First-principles data

Task: estimate the r2SCAN+rVV10 result for a surface Si atom (bonded to Si and 4 Ti, and to P of the adsorbate; 0.1 Å above the adsorbate-free surface's top heavy atom) beside reacted PH3 (split into PH2 (on Si and Ti) and H (on Si and Ti)) on clean C54-TiSi2(001) (coverage 0.64 per nm²) (remark: the thin slab distorts; the surface is metastable, as it has a lower form; other products may be lower).
Answer: d_Si-Si 2.55 Å, minimum Si–Ti bond length 2.65 Å, maximum Si–Ti bond length 3.06 Å and Si–P(ads) bond length 2.29 Å